1. kotulskite (PdTe) (P63/mmc), Cl substituting for Te, 1 in 16: HSE06 substitution energy 0.32 eV
2. Ag4Sn2Se5 (C2/m), Ga substituting for Sn, 1 in 6: PET-OMAD-S (machine-learned potential) substitution energy 0.25 eV
3. ordered Cs0.5Rb1.5NaAs (P3m1): HSEsol mean electron effective mass 0.14 electron masses
4. Hf4CuP (P4/mcc), substitutional Ni impurity at the Cu site (Ni_Cu), 1 of 4 replaced: PBEsol substitution energy -0.60 eV